First-principles data

We ran transition-state theory on rev-vdW-DF2//r²SCAN+rVV10 on the reaction [C2H3O2]* + HfI4 → I* + [C2H3O2]HfI3 at a full inhibitor layer of acetic acid (bound by AcOH + OH* → C2H3O2* + H2O; 3.4 per nm²), less one molecule per cell, on a-SiO2 (4.1 OH/nm²) (surface cell area 1.45 nm², p = 10 Pa) (remark: not checked against measurements; one patch of a glass that a learned potential made; the slab has a lower form; with estimated vibrations) and found that its log10 of the net turnover frequency in s⁻¹ at 150 °C, neglecting competing reactions is -7.2, its log10 of the net turnover frequency in s⁻¹ at 250 °C, neglecting competing reactions is -6.0 and its log10 of the net turnover frequency in s⁻¹ at 350 °C, neglecting competing reactions is -5.2.
When Mo on Si's site in diamond cubic Si in Fd-3m (in the growth that favours it most, with chemical potentials relative to the elements of -1.41 eV for Mo and 0 eV for Si) is calculated with r²SCAN with HSE06 band edges (remark: a lower state may be missing; not checked against measurements), the E_f(q = +1, E_F = E_VBM) is 4.62 eV.
When an O vacancy near the interface of SiO2 deposited on the polar faces of GaN (1.2 Å into the amorphous SiO2 from interface 1, the Ga face, (0001), of GaN against SiO2, total charge +1, reaction: H in the O vacancy → the vacancy + H on a nearby anion) is calculated with HISS (remark: one path at one site in one model; the products have a lower arrangement; not checked against measurements), the E_TS − E_FS is 1.57 eV and the reaction energy ΔE_r (E_FS − E_IS) is 1.14 eV.
When H on C's site in 3C-SiC in F-43m (charge +1, H relaxed off the site, like an interstitial beside a vacancy, no free-carrier scattering, 1e20 defects/cm³) is calculated with r²SCAN + T-matrix and Boltzmann transport (remark: this method missed its lab check on dopants that give free carriers; the defect's scattering is probably a little low; may not be converged in the phonon mesh), the thermal conductivity (lattice part, 200 K) is 246 W/m-K, the thermal conductivity (lattice part, 400 K) is 152 W/m-K and the thermal conductivity (lattice part, 600 K) is 112 W/m-K.
We ran r²SCAN ΔSCF on r²SCAN+rVV10 geometries on a Ta atom (bonded to 5 N, and to 2 Ru of the surface) of intact adsorbed Ta(NMe2)5 on bare Ru(0001) (coverage 0.99 per nm²) (remark: not checked against measurements; at best metastable, as a reacted form is lower; less sure for a transition metal in a compound) and found that its core-level Ta 4f7/2 binding-energy shift (relative to Ta bonded to 5 N in gaseous Ta(NMe2)5, after adding the adsorbate-free surface's work function) is -0.04 eV, its initial-state part of the Ta 4f7/2 shift (relative to Ta bonded to 5 N in gaseous Ta(NMe2)5, after adding the adsorbate-free surface's work function) is 2.41 eV and its final-state (screening) part of the Ta 4f7/2 shift (relative to Ta bonded to 5 N in gaseous Ta(NMe2)5, after adding the adsorbate-free surface's work function) is -2.45 eV.
When a C atom (in C14H17Ru; bonded to 3 H and C) of the adsorbed product of the step Ru(EtCp)2 → C14H17Ru* + H* (Ru(EtCp)2 dissociates at a C-H bond of an ethyl's CH3) on O-covered Ir(111) (0.25 ML, fcc sites, 2×2) (surface coverage 0.98 nm⁻²) is calculated with r²SCAN ΔSCF on r²SCAN+rVV10 geometries (remark: not checked against measurements; the product may have lower forms), the core-level C 1s binding-energy shift (relative to C bonded to 3 H and C in gaseous Ru(EtCp)2, after adding the adsorbate-free surface's work function) is -0.40 eV, the initial-state part of the C 1s shift (relative to C bonded to 3 H and C in gaseous Ru(EtCp)2, after adding the adsorbate-free surface's work function) is 1.07 eV and the final-state (screening) part of the C 1s shift (relative to C bonded to 3 H and C in gaseous Ru(EtCp)2, after adding the adsorbate-free surface's work function) is -1.47 eV.
When the reaction O-[C5H13O2Si]* + MoCl5 → O-MoCl4* + [C5H13O2Si]Cl* at a full inhibitor layer of trimethoxy(propyl)silane (bound by Si(nPr)(OMe)3 + H* → SiC5H13O2* + CH4O; 2.0 per nm²), less one molecule per cell, on amorphous TiO2 with 4.1 OH per nm² (1.46 nm² cell) is calculated with rev-vdW-DF2//r²SCAN+rVV10 (remark: not checked against measurements; one patch of a glass that a learned potential made), the ΔE, separated reactants → adsorbed products is -1.06 eV.
We ran rev-vdW-DF2 on CH3C(CH)NC(CH3)(O)O* on Cu(111) (remark: this method missed its lab check) and found that its E_form using CH4, NH3, H2O and H2 gases as references is 6.89 eV.
When the gas-phase dissociation Hmmp⁺ → CH3OCH2C(CH3)2 + OH⁺ (parent molecule: 1-methoxy-2-methyl-2-propanol) is calculated with ωB97M-V//ωB97X-D3(BJ) (remark: not checked against measurements), the ΔE_diss(0 K) is 8.38 eV.
We ran ωB97X-D3(BJ) on gaseous NiCl⁻ (triplet, anion of: nickel monochloride) (remark: a ground state's spin is unsure) and found that its R_Ni–Cl is 2.234 angstrom.
When Ga migration by the interstitial mechanism in C in Fd-3m (path: the lowest for long-range travel along one line, charge +1) is calculated with HSE06 (remark: a rival form or path lies close; the same calculation in r2SCAN missed its lab check), the lowest principal value of the migration dipole tensor, P_saddle − ⟨P_ground⟩ with the ground state averaged over its orientations (positive when it dilates the lattice) is -35.1 eV, the middle eigenvalue of ΔP = P_saddle − ⟨P_ground state⟩, with ⟨ ⟩ the average over orientations (positive for lattice expansion) is -15.2 eV and the largest principal value of the saddle-point elastic dipole tensor relative to the orientationally averaged ground-state dipole tensor (positive for lattice expansion) is 36.4 eV.
When interstitial Fe in diamond-cubic Ge in Fd-3m is calculated with r2SCAN, the Q_Bader(Fe), q = +1 is 0.49 e and the Q_Bader(Fe), q = 0 is 0.33 e.